Computed values

r²SCAN+rVV10 gives a free-standing (101) slab of polar orthorhombic (Pca21) Hf0.5Zr0.5O2 with 8 cation layers (polar axis c, Hf and Zr in alternate planes, with 3 NH3 taken up on each face per 37 Å² cell) (remark: not checked against measurements; it may have no barrier to the lower form; only metastable) a mean cation Bader charge in cation layer 1 (counted from the polarization's positive face) of 2.62 e, a mean cation Bader charge in cation layer 2 (counted from the polarization's positive face) of 2.66 e, a mean cation Bader charge in cation layer 3 (counted from the polarization's positive face) of 2.67 e, a mean cation Bader charge in cation layer 4 (counted from the polarization's positive face) of 2.67 e, a mean cation Bader charge in cation layer 5 (counted from the polarization's positive face) of 2.67 e and a mean cation Bader charge in cation layer 6 (counted from the polarization's positive face) of 2.68 e.